Calculated properties

fluorite-type Al2Cu (space group Fm-3m, #225) / GGA-PBEsol / lowest optical phonon at the zone centre (negative if imaginary) 263.9 cm⁻¹